Calculated properties

vdW-DF2 predicts that W(CO)6 adsorbed on the W(110)(2×1)-O surface with O in threefold hollows at 1/2 ML (coverage 0.88 per nm², intact) (remark: at best metastable, as a reacted form is lower in r2SCAN+rVV10) has a shortest bond from adsorbate C to surface W of 2.18 Å.